Calculated properties

Task: estimate the G0W0@ωB97X-D3(BJ)//ωB97X-D3(BJ) result for gaseous GeH2MeCl (name: chloro(methyl)germane).
Answer: IE of occupied level 1, numbered from the top with degenerate levels merged 11.1 eV, IE of occupied level 2, numbered from the top with degenerate levels merged 11.3 eV, IE of occupied level 3, numbered from the top with degenerate levels merged 12.5 eV, IE of occupied level 4, numbered from the top with degenerate levels merged 12.9 eV, IE of occupied level 5, numbered from the top with degenerate levels merged 13.0 eV and IE of occupied level 6, numbered from the top with degenerate levels merged 15.0 eV

Task: estimate the G0W0@ωB97X-D3(BJ)//ωB97X-D3(BJ) result for gaseous Sr(O2CH)2 (name: bis(formato)strontium).
Answer: IE of occupied level 1, numbered from the top with degenerate levels merged 11.2 eV

Q: What does G0W0@ωB97X-D3(BJ)//ωB97X-D3(BJ) give for gaseous PtCl(CO) (name: carbonylchloroplatinum) (remark: not checked against measurements)?
A: The IE of occupied level 1, numbered from the top with degenerate levels merged is 10.2 eV, the IE of occupied level 2, numbered from the top with degenerate levels merged is 10.5 eV, the IE of occupied level 3, numbered from the top with degenerate levels merged is 10.8 eV, the IE of occupied level 4, numbered from the top with degenerate levels merged is 11.3 eV, the IE of occupied level 5, numbered from the top with degenerate levels merged is 12.3 eV and the IE of occupied level 6, numbered from the top with degenerate levels merged is 12.6 eV.

Q: What does G0W0@ωB97X-D3(BJ)//ωB97X-D3(BJ) give for gaseous BiCl (name: bismuth monochloride) (remark: not checked against measurements)?
A: The IE of occupied level 1, numbered from the top with degenerate levels merged is 8.5 eV, the IE of occupied level 2, numbered from the top with degenerate levels merged is 11.4 eV, the IE of occupied level 3, numbered from the top with degenerate levels merged is 11.8 eV, the IE of occupied level 4, numbered from the top with degenerate levels merged is 12.2 eV, the IE of occupied level 5, numbered from the top with degenerate levels merged is 17.5 eV and the IE of occupied level 6, numbered from the top with degenerate levels merged is 19.2 eV.

Task: estimate the G0W0@ωB97X-D3(BJ)//ωB97X-D3(BJ) result for gaseous SiMe3(NEt2) (name: (diethylamino)trimethylsilane).
Answer: IE of occupied level 1, numbered from the top with degenerate levels merged 8.1 eV, IE of occupied level 2, numbered from the top with degenerate levels merged 10.8 eV, IE of occupied level 3, numbered from the top with degenerate levels merged 11.4 eV, IE of occupied level 4, numbered from the top with degenerate levels merged 12.2 eV, IE of occupied level 5, numbered from the top with degenerate levels merged 12.9 eV and IE of occupied level 6, numbered from the top with degenerate levels merged 13.5 eV

Task: estimate the G0W0@ωB97X-D3(BJ)//ωB97X-D3(BJ) result for gaseous Ru(acac)2 (name: bis(acetylacetonato)ruthenium) (remark: not checked against measurements).
Answer: IE of occupied level 1, numbered from the top with degenerate levels merged 6.9 eV, IE of occupied level 2, numbered from the top with degenerate levels merged 7.3 eV, IE of occupied level 3, numbered from the top with degenerate levels merged 7.8 eV, IE of occupied level 4, numbered from the top with degenerate levels merged 7.9 eV, IE of occupied level 5, numbered from the top with degenerate levels merged 8.2 eV and IE of occupied level 6, numbered from the top with degenerate levels merged 8.7 eV

Q: What does G0W0@ωB97X-D3(BJ)//ωB97X-D3(BJ) give for gaseous Si(nPr)(OMe) (name: methoxo(propyl)silicon)?
A: The IE of occupied level 1, numbered from the top with degenerate levels merged is 8.3 eV, the IE of occupied level 2, numbered from the top with degenerate levels merged is 11.4 eV, the IE of occupied level 3, numbered from the top with degenerate levels merged is 11.5 eV, the IE of occupied level 4, numbered from the top with degenerate levels merged is 12.2 eV, the IE of occupied level 5, numbered from the top with degenerate levels merged is 12.2 eV and the IE of occupied level 6, numbered from the top with degenerate levels merged is 12.7 eV.

Q: What does G0W0@ωB97X-D3(BJ)//ωB97X-D3(BJ) give for gaseous CF3SF5 (name: trifluoromethylsulfur pentafluoride)?
A: The IE of occupied level 1, numbered from the top with degenerate levels merged is 14.1 eV, the IE of occupied level 2, numbered from the top with degenerate levels merged is 15.8 eV, the IE of occupied level 3, numbered from the top with degenerate levels merged is 16.5 eV, the IE of occupied level 4, numbered from the top with degenerate levels merged is 16.9 eV, the IE of occupied level 5, numbered from the top with degenerate levels merged is 18.0 eV and the IE of occupied level 6, numbered from the top with degenerate levels merged is 18.9 eV.

Task: estimate the G0W0@ωB97X-D3(BJ)//ωB97X-D3(BJ) result for gaseous RhO(OH) (name: hydroxooxorhodium) (remark: not checked against measurements).
Answer: IE of occupied level 1, numbered from the top with degenerate levels merged 9.5 eV, IE of occupied level 2, numbered from the top with degenerate levels merged 10.0 eV, IE of occupied level 3, numbered from the top with degenerate levels merged 10.1 eV, IE of occupied level 4, numbered from the top with degenerate levels merged 10.7 eV, IE of occupied level 5, numbered from the top with degenerate levels merged 11.1 eV and IE of occupied level 6, numbered from the top with degenerate levels merged 11.8 eV

Task: estimate the G0W0@ωB97X-D3(BJ)//ωB97X-D3(BJ) result for gaseous SeBr (name: selenium monobromide) (remark: not checked against measurements).
Answer: IE of occupied level 1, numbered from the top with degenerate levels merged 9.0 eV, IE of occupied level 2, numbered from the top with degenerate levels merged 9.4 eV, IE of occupied level 3, numbered from the top with degenerate levels merged 10.2 eV, IE of occupied level 4, numbered from the top with degenerate levels merged 11.7 eV, IE of occupied level 5, numbered from the top with degenerate levels merged 12.2 eV and IE of occupied level 6, numbered from the top with degenerate levels merged 12.7 eV

Q: What does G0W0@ωB97X-D3(BJ)//ωB97X-D3(BJ) give for gaseous SiCl2(NEtMe) (name: dichloro(ethylmethylamido)silicon) (remark: not checked against measurements)?
A: The IE of occupied level 1, numbered from the top with degenerate levels merged is 8.0 eV, the IE of occupied level 2, numbered from the top with degenerate levels merged is 9.4 eV, the IE of occupied level 3, numbered from the top with degenerate levels merged is 10.0 eV, the IE of occupied level 4, numbered from the top with degenerate levels merged is 11.6 eV, the IE of occupied level 5, numbered from the top with degenerate levels merged is 11.9 eV and the IE of occupied level 6, numbered from the top with degenerate levels merged is 12.2 eV.

Q: What does G0W0@ωB97X-D3(BJ)//ωB97X-D3(BJ) give for gaseous Sb(iPr)Cl2 (name: dichloro(isopropyl)antimony)?
A: The IE of occupied level 1, numbered from the top with degenerate levels merged is 9.4 eV.

Q: What does G0W0@ωB97X-D3(BJ)//ωB97X-D3(BJ) give for gaseous GaMe (name: methylgallium)?
A: The IE of occupied level 1, numbered from the top with degenerate levels merged is 7.9 eV.

Task: estimate the G0W0@ωB97X-D3(BJ)//ωB97X-D3(BJ) result for gaseous GeCp(OH) (name: (cyclopentadienyl)(hydroxo)germanium).
Answer: IE of occupied level 1, numbered from the top with degenerate levels merged 8.9 eV, IE of occupied level 2, numbered from the top with degenerate levels merged 8.9 eV, IE of occupied level 3, numbered from the top with degenerate levels merged 9.5 eV, IE of occupied level 4, numbered from the top with degenerate levels merged 11.6 eV, IE of occupied level 5, numbered from the top with degenerate levels merged 13.0 eV and IE of occupied level 6, numbered from the top with degenerate levels merged 13.1 eV

Task: estimate the G0W0@ωB97X-D3(BJ)//ωB97X-D3(BJ) result for gaseous Ga(allyl)2 (name: bis(allyl)gallium) (remark: not checked against measurements).
Answer: IE of occupied level 1, numbered from the top with degenerate levels merged 6.9 eV, IE of occupied level 2, numbered from the top with degenerate levels merged 8.3 eV, IE of occupied level 3, numbered from the top with degenerate levels merged 8.7 eV, IE of occupied level 4, numbered from the top with degenerate levels merged 9.4 eV, IE of occupied level 5, numbered from the top with degenerate levels merged 9.8 eV and IE of occupied level 6, numbered from the top with degenerate levels merged 11.1 eV

Task: estimate the G0W0@ωB97X-D3(BJ)//ωB97X-D3(BJ) result for gaseous [GaH3]2 (name: gallium trihydride dimer).
Answer: IE of occupied level 1, numbered from the top with degenerate levels merged 11.3 eV

Task: estimate the G0W0@ωB97X-D3(BJ)//ωB97X-D3(BJ) result for gaseous Pt(CO)3(CNMe) (name: tricarbonyl(methyl isocyanide)platinum) (remark: not checked against measurements).
Answer: IE of occupied level 1, numbered from the top with degenerate levels merged 8.3 eV, IE of occupied level 2, numbered from the top with degenerate levels merged 10.4 eV, IE of occupied level 3, numbered from the top with degenerate levels merged 13.3 eV, IE of occupied level 4, numbered from the top with degenerate levels merged 15.2 eV, IE of occupied level 5, numbered from the top with degenerate levels merged 15.4 eV and IE of occupied level 6, numbered from the top with degenerate levels merged 15.6 eV

Task: estimate the G0W0@ωB97X-D3(BJ)//ωB97X-D3(BJ) result for gaseous CH3CF2 (name: 1,1-difluoroethyl radical) (remark: not checked against measurements).
Answer: IE of occupied level 1, numbered from the top with degenerate levels merged 9.4 eV, IE of occupied level 2, numbered from the top with degenerate levels merged 14.5 eV, IE of occupied level 3, numbered from the top with degenerate levels merged 14.9 eV, IE of occupied level 4, numbered from the top with degenerate levels merged 15.2 eV, IE of occupied level 5, numbered from the top with degenerate levels merged 15.4 eV and IE of occupied level 6, numbered from the top with degenerate levels merged 15.5 eV

Q: What does G0W0@ωB97X-D3(BJ)//ωB97X-D3(BJ) give for gaseous CuHCl (name: chlorohydridocopper) (remark: not checked against measurements)?
A: The IE of occupied level 1, numbered from the top with degenerate levels merged is 11.1 eV, the IE of occupied level 2, numbered from the top with degenerate levels merged is 11.7 eV, the IE of occupied level 3, numbered from the top with degenerate levels merged is 12.0 eV, the IE of occupied level 4, numbered from the top with degenerate levels merged is 12.7 eV, the IE of occupied level 5, numbered from the top with degenerate levels merged is 13.9 eV and the IE of occupied level 6, numbered from the top with degenerate levels merged is 14.3 eV.

Task: estimate the G0W0@ωB97X-D3(BJ)//ωB97X-D3(BJ) result for gaseous CoF2(OH) (name: difluoro(hydroxo)cobalt) (remark: not checked against measurements).
Answer: IE of occupied level 1, numbered from the top with degenerate levels merged 12.6 eV, IE of occupied level 2, numbered from the top with degenerate levels merged 12.9 eV, IE of occupied level 3, numbered from the top with degenerate levels merged 12.9 eV, IE of occupied level 4, numbered from the top with degenerate levels merged 13.1 eV, IE of occupied level 5, numbered from the top with degenerate levels merged 13.3 eV and IE of occupied level 6, numbered from the top with degenerate levels merged 13.6 eV

Task: estimate the G0W0@ωB97X-D3(BJ)//ωB97X-D3(BJ) result for gaseous Hf(SiCl3)(NMe2)3 (name: tris(dimethylamido)(trichlorosilyl)hafnium) (remark: not checked against measurements).
Answer: IE of occupied level 1, numbered from the top with degenerate levels merged 8.7 eV, IE of occupied level 2, numbered from the top with degenerate levels merged 8.9 eV, IE of occupied level 3, numbered from the top with degenerate levels merged 8.9 eV, IE of occupied level 4, numbered from the top with degenerate levels merged 10.9 eV, IE of occupied level 5, numbered from the top with degenerate levels merged 11.2 eV and IE of occupied level 6, numbered from the top with degenerate levels merged 11.6 eV

Q: What does G0W0@ωB97X-D3(BJ)//ωB97X-D3(BJ) give for gaseous [GaBr3]2 (name: gallium tribromide dimer)?
A: The IE of occupied level 1, numbered from the top with degenerate levels merged is 10.9 eV.

Q: What does G0W0@ωB97X-D3(BJ)//ωB97X-D3(BJ) give for gaseous tBuNH2 (name: tert-butylamine)?
A: The IE of occupied level 1, numbered from the top with degenerate levels merged is 9.5 eV, the IE of occupied level 2, numbered from the top with degenerate levels merged is 11.8 eV, the IE of occupied level 3, numbered from the top with degenerate levels merged is 12.1 eV, the IE of occupied level 4, numbered from the top with degenerate levels merged is 12.9 eV, the IE of occupied level 5, numbered from the top with degenerate levels merged is 13.2 eV and the IE of occupied level 6, numbered from the top with degenerate levels merged is 13.6 eV.

Task: estimate the G0W0@ωB97X-D3(BJ)//ωB97X-D3(BJ) result for gaseous SiCl2(NCMe) (name: (acetonitrile)dichlorosilicon).
Answer: IE of occupied level 1, numbered from the top with degenerate levels merged 8.4 eV, IE of occupied level 2, numbered from the top with degenerate levels merged 10.5 eV, IE of occupied level 3, numbered from the top with degenerate levels merged 11.0 eV, IE of occupied level 4, numbered from the top with degenerate levels merged 11.2 eV, IE of occupied level 5, numbered from the top with degenerate levels merged 11.8 eV and IE of occupied level 6, numbered from the top with degenerate levels merged 12.7 eV